Simulation summary

We ran RPA, on RPBE's structures on the Y2Ga7 (10-10) surface (space group P-3m1, trigonal) (sites: 1) and found that its adsorption energy of S in the RPA is -1.65 eV. When the HfTiCu (001) surface (space group P4/nmm, tetragonal) (sites: 1) is calculated with RPA, on RPBE's structures, the adsorption energy of S in the RPA is -4.32 eV.